{"compound": "Ta2O5(110) slab", "space_group": "No. 65", "system": "7.3-Å-thick slab", "method": "PBEsol", "average nearest-neighbor distance [Å]": 1.888, "slab thickness between the outermost nuclei [Å]": 5.914, "shortest interatomic distance [Å]": 1.834}